tetragonal Ba4P2O [I4/mmm] was studied in r2SCAN+rVV10, where its total magnetic moment per atom equals 0.00 Bohr magnetons per atom.

tetragonal Rb2Ba6Sb5HO [I4/mcm] was studied in r2SCAN, where its total magnetic moment per atom equals 0.00 Bohr magnetons per atom.

Within r2SCAN, tetragonal Hf2P [I4/mcm] is found to have a total magnetic moment per atom of 0.00 Bohr magnetons per atom.

Within r2SCAN, orthorhombic FeAlSi2 [Cmce] is found to have a total magnetic moment per atom of 0.00 Bohr magnetons per atom.

Within r2SCAN, LuMnGe2 [Pbam] (remark: the magnetic order is undecided) is found to have a total magnetic moment per atom of 0.84 Bohr magnetons per atom.

Within r2SCAN+U, orthorhombic Ba3CrO6 [Cmc2_1] is found to have a total magnetic moment per atom of 0.00 Bohr magnetons per atom.

Within r2SCAN, monoclinic SbB3O6 [C2] is found to have a total magnetic moment per atom of 0.00 Bohr magnetons per atom.

Cu2MgSiSe4 [Pmn21] was studied in r2SCAN, where its total magnetic moment per atom equals 0.00 Bohr magnetons per atom.